Computed values

| Crystal | Symmetry | Case | Theory | Remark | γ_surf [J/m2] |
|---|---|---|---|---|---|
| hafnium oxysulfide(001) surface | No. 198 | 5.6 Å thick layer | DFT (PBEsol) | - | 1.39 |
| chalcopyrite copper indium selenide(110) surface | No. 122 | 6.2 Å thick layer | PET-OMAD-S (machine-learned potential) | - | 0.35 |
| Ni2In-type MnCoGe(11-20) surface | - | 6.1 Å thick layer | DFT (PBE) | - | 1.62 |
| ordered NiGe0.5Si0.5(001) surface | No. 4 | 9.2 Å thick layer | DFT (PBE) | doubtful: it includes the strain energy of another functional's geometry | 0.75 |